DFT results

When the reaction Ru(C6H6)(chd)* → Ru(cyclo[CH2CHCHCHCHCH])(C6H6)* + H* on Ru(0001) precovered with 7.5 NH per nm² (1.59 nm² cell, chd: 1,3-cyclohexadiene) is calculated with r2SCAN+rVV10//rev-vdW-DF2 (remark: the same calculation in rev-vdW-DF2 missed its lab check on clean surfaces' barriers; any barrier to entering the layer is left out), the apparent activation energy relative to the gas-phase reactant is -0.24 eV.
When the reaction Mo(CH2CHCH2)Cp(CO)2* → Mo(cyclo[CCHCHCHCH])(CH2CHCH2)(CO)2* + H* on Mo(110) precovered with 1.7 (Cp) per nm² (slab cell with a surface area of 1.75 nm²) is calculated with rev-vdW-DF2 (remark: this method missed its lab check on clean surfaces' barriers), the apparent activation energy relative to the gas-phase reactant is -3.92 eV and the transition-state destabilization relative to the clean surface, both energies referenced to the gas (positive = less stable) is 0.30 eV.